Formula  Space group  Method  Calculated band gap [eV]
SrCdAsF  P4/nmm  LDA  1.04
Ge3SiO8  C2/m  LDA  2.29